We ran harmonic transition-state theory on optB88-vdW//rev-vdW-DF2 on the reaction Ir(C2H4)2(Cp)* → Ir(cyclo[CCHCHCHCH])(C2H4)2* + H* on Ir(111) precovered with 1.2 (Cp) per nm² (1.61 nm² cell) (remark: the same calculation in rev-vdW-DF2 missed its lab check on clean surfaces' barriers; any barrier to entering the layer is left out; may be too fast, as any rise to the separated fragments isn't counted) and found that its log10(reaction probability per collision from the gas) at 300 °C, site blocking by the layer ignored is 0.0. When Si DB with Si_2O backbonding near the HfSiO4/Si(001) interface (0.6 Å into the Si from interface 2, the lower (001) face of Si against HfSiO4, total charge 0, reaction: Si-Cl + H2O → Si-OH + HCl) is calculated with RPBE (remark: one path at one site in one model; not checked against measurements), the relative energy of the initial configuration (zero: neutral passivated defect alone + gaseous H2O) is -0.08 eV and the relative energy of the final state (zero = neutral passivated site alone + H2O gas) is 1.35 eV. We ran DFT (r2SCAN) on cleavage on the (10-11) plane of LiNbO3 (R3c) (LiNbO3-type structure, a corrugated cut whose sides interlock by 0.60 Å, with O outermost on both sides) and found that its longitudinal modulus along the plane normal is 219 GPa. When the W/o-Hf0.5Zr0.5O2/W stack in short circuit ((001)-oriented Pca2_1 film, (110)-oriented metal) (8 cation planes thick, ordered alloy, bcc W strained to fit the film, abrupt single-domain model, polarization counted from cubic fluorite, polarized from bottom to top, with one added H atom between cation planes 6 and 7 from the bottom, one per 79 Å², neutral cell) is calculated with RPBE on r2SCAN+rVV10 geometries (remark: not checked against measurements), the E_f of the added H vs. H2 at 0 K (uncorrected) is 1.16 eV. When the reaction Al(CH3)3* → Al(CH3)2* + CH3* on Al-terminated Al3Ti(110) precovered with 15.0 F per nm² (1.4 nm² cell) is calculated with harmonic transition-state theory on r2SCAN+rVV10//rev-vdW-DF2 (remark: the same calculation in rev-vdW-DF2 missed its lab check on clean surfaces' barriers; the surface itself rearranges; the layer rearranges into a lower form than its reference; the layer has a lower arrangement that the search missed; the saddle has no imaginary mode on a rigid slab; may include a further rebuilding of the surface; the saddle is mainly another motion than the bond's breaking), the log10(k_rev/s⁻¹) at 300 °C, per site at unit coverages is -7.0. We ran B3LYP-D4/C-PCM on the second transition state in the aqueous cleavage of the B-O bond of B(OH)2-OSi(OH)3 (a cluster model of borosilicate glass) by water (1 further explicit water, in pure water, associative path; at this point: B-O breaks and 2 H transfers) and found that its B-O bond distance (bond to the leaving group) is 1.559 angstrom and its magnitude of the unstable-mode frequency is 432 cm-1. We ran HSE06 on r2SCAN geometries on an O atom (bonded to 2 In and 2 Zn; 3.19 Å from the defect) at interstitial H (charge -1; as H on metal; nearest metals Zn at 1.7 Å, Zn at 1.8 Å, In at 2.9 Å, Zn at 3.0 Å and Zn at 3.2 Å) in non-crystalline In-Zn oxide of metal composition In:Zn = 1:2 (remark: such values missed their lab check; a learned potential made the glass; usually not the lowest form at this charge) and found that its ¹⁷O quadrupole coupling constant (C_Q) is -2.67 MHz. When Ge replacing Y in cubic yttrium(III) oxide (charge 0, spin 1/2, on the Y site with 6 O at a mean 2.28 Å, about C3 symmetry, nucleus: O with 3 Y at 2.17 to 2.23 Å, 2.62 Å from the atom with the most spin, mean of 3 alike) is calculated with DD-PBE0 on HSE06 geometries (remark: this charge is never the stable one), the ¹⁷O Fermi contact term is -38.8 MHz, the axial component of the ¹⁷O hyperfine tensor, (A∥ − A_iso)/2 is -8.55 MHz, the CQ(¹⁷O) is -1.84 MHz and the N↑ − N↓ in the atom's Voronoi cell is 0.066 electrons. When the reaction Ru(EtCp)(dmpd)* → Ru(EtCp)* + dmpd* on Ru(10-15) precovered with 5.9 NH per nm² (1.69 nm² cell, dmpd: 2,4-dimethylpentadienyl) is calculated with r2SCAN+rVV10//rev-vdW-DF2 (remark: the same calculation in rev-vdW-DF2 missed its lab check on clean surfaces' barriers; the layer rearranges into a higher form than its reference, and a lower one may exist; the search may have missed a lower arrangement of the layer; the clean surface was searched harder than the layer), the difference in gas-referenced transition-state energy between the covered and clean surfaces (covered − clean) is 2.85 eV. We ran rev-vdW-DF2 on the elementary step Rh(acac)* → Rh* + acac* at the Rh(100) surface (acac: acetylacetonate) (remark: this method missed its lab check; the barrier may be too low, as DFT didn't follow the whole path) and found that its ETS − EIS, with the adsorbed reactant as initial state is 0.86 eV. We ran DFT (r2SCAN) on an In atom (bonded to 5 O at 2.11 to 2.28 Å) in non-crystalline In-Zn oxide of metal composition In:Zn = 5:1 (defect-free, quenched sample 3) (remark: such values missed their lab check, which had only other elements; a learned potential made the glass) and found that its ¹¹⁵In NMR quadrupolar coupling parameter C_Q is 305 MHz and its asymmetry ηQ of the quadrupole coupling tensor is 0.73. When the band of the Hf-N stretch of NH bonded to Al and Hf (one mode per cell) at the reacting site after the step N-H* + N-Hf(NH2)3* → (N)2Hf(NH2)2* + NH3 (earlier: HfCl4 binds at N-H and loses Cl as HCl, then NH3 replaces the grafted group's Cl with NH2, releasing HCl (three times)) on (10-10) surface of AlN with one NH2 group bonded to each outermost aluminum and one hydrogen atom to each outermost nitrogen (0.9 nm² cell) is calculated with DFT (PBEsol) (remark: the product may have lower forms), the average length of the stretching bonds is 2.051 angstrom. When Sb replacing B in c-boron monoarsenide (net spin 0 μB at charge +2 and 1 μB at charge +1) is calculated with DFT (r2SCAN), the generalised configuration coordinate offset ΔQ between the +2 and +1 charge states is 0.76 amu^½ Å and the largest atom displacement on changing charge state, +2/+1 is 0.04 angstrom. We ran r2SCAN+rVV10 on the reaction SiH4(g) → SiH3* + H* (dissociative adsorption; SiH3 goes to the As atom and H to the In atom) at two bonded surface atoms (bare In and bare As) on clean InAs(110) surface (1.57 nm² cell) (remark: not checked against measurements) and found that its reactant adsorption energy (negative if bound) is -0.32 eV, its product energy referenced to the separated reactants is 0.64 eV and its reaction energy at the most stable site found, from separated reactants to product is -0.45 eV. When layered hexagonal (held flat) AlN with In on 16.7% of the cation sites and Gd on 16.7% of the cation sites (stress-free, one quasi-random Al32In8Gd8N48 cell) is calculated with DFT (PBEsol) (remark: not checked against measurements), the cell length a is 3.487 angstrom and the c lattice parameter is 4.528 angstrom. When an O vacancy defect complexed with Ta replacing Hf in ordered Hf0.5Zr0.5O2 (No. 7) (polar orthorhombic phase, Hf and Zr in alternate (001) planes, charge +3, on the O site with 2 Hf at 2.13 to 2.25 Å and 2 Zr at 2.13 to 2.26 Å) is calculated with DFT (r2SCAN) (remark: such values missed their lab check), the initial-state ΔEB(O 1s), defective minus perfect crystal, for a single atom 1.7 Å from the defect centre (lower signed value of 2 site types there) is 0.70 eV, the O 1s BE(defective) − BE(pristine), initial state only, single atom, higher-valued of 2 kinds of site at 1.7 Å from the defect centre is 0.92 eV, the initial-state chemical shift of the oxygen 1s binding energy for one atom 1.9 Å from the centre of the defect, referenced to the perfect lattice is 1.21 eV, the initial-state ΔEB(O 1s) w.r.t. perfect crystal (avg. of 2 atoms at r = 2.9 Å from defect center, lower-valued of 2 site types at this r) is 0.64 eV, the O 1s BE(defective) − BE(pristine), initial state only, single atom, higher-valued of 2 kinds of site at 2.9 Å from the defect centre is 0.74 eV and the initial-state ΔEB(O 1s) w.r.t. perfect crystal (avg. of 2 atoms at r = 3.1 Å from defect center, lower-valued of 2 site types at this r) is 0.53 eV.